Q: What does r2SCAN+SOC give for HfPd6Zn5 [Cmmm] (remark: doubtful: it includes the strain energy of another functional's geometry)?
A: The E_form is -0.6 eV per atom.

Q: What does DFT (PBEsol) give for tetragonal AgIn₂PSe₂ [I4̄m2] (remark: without LO-TO splitting)?
A: The highest-frequency Γ mode without LO–TO splitting is 306 1/cm.

Q: What does DFT (PBEsol) give for hexagonal yttrium zinc gallium germanide Y₃ZnGa₃Ge₂ [P6̄2m]?
A: The elastic stiffness c33 is 147.2 GPa, the elastic stiffness c44 is 54.04 GPa, the Hill-averaged Poisson ratio is 0.276, the longitudinal wave speed c_L in a polycrystal is 4.653 km/s, the shear sound speed (polycrystalline) is 2.588 km/s and the Debye characteristic temperature from elastic data is 319.1 K.

Q: What does DFT (PBEsol) give for the (112̄0) face of trigonal ScTlGeBr₆ [P312] (14.0 Å thick layer)?
A: The γ_surf is 0.2 J/m2.

Q: What does r2SCAN+SOC give for a neutral Cd vacancy in tetragonal CdSiAs₂ [P4̄m2] (32-atom supercell)?
A: The electronic density of states near the Fermi level (within about 0.4 eV) is 0.246 states/eV per atom.

Task: estimate the r2SCAN meta-GGA result for the (111) face of L12 ZrAl₃ (11.8 Å thick layer).
Answer: electronic density of states near the Fermi level (within about 0.2 eV) 0.279 states/eV per atom

Task: estimate the rev-vdW-DF2 result for rhombohedral copper ruthenium bromide Cu₂RuBr₆ [R3̄].
Answer: maximum local spin moment 0.742 Bohr magnetons

Task: estimate the SOGGA result for the (010) surface of CaBi2O4 [Fdd2] (11.9 Å film).
Answer: calculated bandgap energy 2.1 eV

Task: estimate the HSE06 hybrid DFT result for the (11-20) surface of RaGaAs [P3m1] (6.5 Å film).
Answer: γ_surf 0.4 J/m2

Task: estimate the HISS result for orthorhombic Ti₄Fe₂Ir₄Pd₂Zn₃Ga [Fmm2].
Answer: calculated bandgap energy 0.0 eV

Task: estimate the HSEsol result for the (100) face of monoclinic intermetallic Pt₂Pd₈Bi [C2/m] (6.9 Å thick layer).
Answer: electronic density of states near the Fermi level (within about 0.2 eV) 0.609 states/eV per atom

Q: What does MACE-MPA-0 (machine-learned potential) give for the (100) surface of Y5Fe2 [C2/c] (7.7 Å film)?
A: The γ_surf is 0.8 J/m2.